{"formula": "AgIn2PSe2", "sg": "I-4m2", "xc": "r2SCAN+rVV10", "pressure derivative of the band gap [meV/GPa]": 40.7, "calculated volumetric deformation potential of the energy gap [eV]": -2.40, "calculated change in the smallest direct energy gap per unit volumetric strain [eV]": -2.40, "inverse volume compressibility [GPa]": 59.0}
{"formula": "Mg5In2Ga", "sg": "I4/mmm", "xc": "r2SCAN", "Drude plasma energy ħΩ_p [eV]": 7.41, "r.m.s. Fermi speed [×10⁵ m/s]": 11.3, "λ × ρ0 [×10⁻¹⁶ Ω m²]": 10.6, "lowest plasma frequency ωp [eV]": 6.75, "maximum Drude plasma frequency [eV]": 7.72, "ρ × λ (best axis) [×10⁻¹⁶ Ω m²]": 9.92}
{"formula": "Tl2MgCoF6", "sg": "Fm-3m", "xc": "r2SCAN+U", "unsigned on-site spin magnetic moment (Co, w/ SOC) [μB]": 2.67}
{"formula": "LuCu2", "sg": "Imma", "xc": "r2SCAN", "L* (CIELAB colour)": 86, "CIELAB a*": 1, "CIELAB yellow-blue coordinate b*": 19, "chroma C*": 19}
{"formula": "NaAg2YF6", "sg": "C2/m", "xc": "r2SCAN", "effective electron mass at 4° to the c direction [m₀]": 0.53, "electron effective mass along [010] [m₀]": 0.58, "CB effective mass me* at 4° from the a* direction [m₀]": 0.63}
{"formula": "Ga2SnCl8", "sg": "C2/m", "xc": "r2SCAN", "r2SCAN gap without SOC [eV]": 3.73}
{"formula": "ScMgAl", "sg": "P63/mmc", "xc": "r2SCAN", "Drude plasma energy ħΩ_p [eV]": 3.09, "r.m.s. Fermi speed [×10⁵ m/s]": 5.11, "λ × ρ0 [×10⁻¹⁶ Ω m²]": 29.3, "lowest plasma frequency ωp [eV]": 2.90, "maximum Drude plasma frequency [eV]": 3.43, "ρ × λ (best axis) [×10⁻¹⁶ Ω m²]": 25.6}
{"formula": "Sc3PuS4", "sg": "R-3m", "xc": "HSE06", "calculated band gap Eg [eV]": 0.0}
{"formula": "C5H6N2S", "sg": "C2/c", "xc": "r2SCAN+rVV10", "shortest H–N distance [Å]": 1.02, "shortest C–H distance [Å]": 1.08, "shortest C–N distance [Å]": 1.33, "shortest C–S distance [Å]": 1.70}
{"formula": "C18H14N4O2", "sg": "P-1", "xc": "r2SCAN+rVV10 shifted to the HSE06 gap", "n∞": 1.88, "ion-clamped dielectric constant": 3.54, "589 nm refractive index": 1.96, "long-wavelength birefringence": 0.534, "birefringence Δn at 589 nm": 0.653, "Abbe number Vd": 13}
{"formula": "La2Ir4ZnSb3", "sg": "P-4m2", "xc": "r2SCAN", "absorption cross section per particle volume (C_abs/V) for a small sphere immersed in water, 400 to 700 nm [μm²/μm³]": 15, "absorption cross section per particle volume (C_abs/V) for a small sphere immersed in water, 700 to 1350 nm [μm²/μm³]": 6.1}
{"formula": "Ba6HfO8", "sg": "Fm-3m", "xc": "r2SCAN + SOC", "SOC-induced valence-band spin splitting [meV]": 0.00, "coefficient α of the SOC-induced valence-band spin splitting [eV Å]": 0.00, "conduction-electron spin splitting [meV]": 0.00, "coefficient α of the linear-in-k spin splitting in the conduction band [eV Å]": 0.00}
{"formula": "Cs3KCd2Sn2", "sg": "Pm", "xc": "r2SCAN shifted to the HSE06 gap", "index of refraction at 589 nm along a principal axis tilted 28° from a": 2.96, "refractive index along the b axis at 589 nm": 3.75, "refractive index at 45° from [001] at a wavelength of 589 nm": 4.15}
{"formula": "TiPd15Sn4", "sg": "P4/mmm", "xc": "r2SCAN", "absorption cross section per particle volume (C_abs/V) for a small sphere immersed in water, 400 to 700 nm [μm²/μm³]": 12, "absorption cross section per particle volume (C_abs/V) for a small sphere immersed in water, 700 to 1350 nm [μm²/μm³]": 2.7}
{"formula": "ZrTaO4", "sg": "P21/c", "xc": "r2SCAN", "saturation magnetic polarisation Js [T]": 0.084, "DOS spin polarization at EF [%]": 33}
{"formula": "Cr2ZrSbO8", "sg": "Cmmm", "xc": "r2SCAN+U", "Cr 3d contribution to N(EF) in states per eV per Cr atom": 0.81, "Zr 4d contribution to N(EF) in states per eV per Zr atom": 0.066, "Sb 5s contribution to N(EF) in states per eV per Sb atom": 0.004, "Sb 5p contribution to N(EF) in states per eV per Sb atom": 0.015, "O 2p contribution to N(EF) in states per eV per O atom": 0.21}